First-principles data

Q: What does GGA-PBEsol give for TiN(001)/a-ZrO2/TiN(001) stack with 5.2 excess O nm⁻² and an interstitial N (0.9 Å from the electrode's outer plane at interface 1, 8.6×10¹³ per cm²) (remark: one site in one model; not checked against measurements)?
A: The formation energy with E_F at the electrode Fermi level, relative to N2 molecules is 1.61 eV.

Q: What does LAK give for Ti replacing Hf in the TiN(001)/m-HfO2(010)/TiN(001) stack with 7.5 additional O per square nanometre (10.7 Å from the electrode's outer plane at interface 2, in the monoclinic HfO2, at a site bonded to 7 O, 9.4×10¹³ per cm²) (remark: one site in one model; not checked against measurements)?
A: The E_f at the electrode's Fermi level vs. hcp Ti and hcp Hf is 1.61 eV.

Q: What does GGA-PBEsol give for Nb on Al's site in a stack of amorphous Al2O3 between Ru(0001) electrodes (2.1 Å from the electrode's outer plane at interface 1, at a site bonded to 3 O + 2 Ru, 10.5×10¹³ per cm²) (remark: one site in one model; not checked against measurements)?
A: The formation energy at the electrode's Fermi level (against bcc Nb and fcc Al) is 1.51 eV.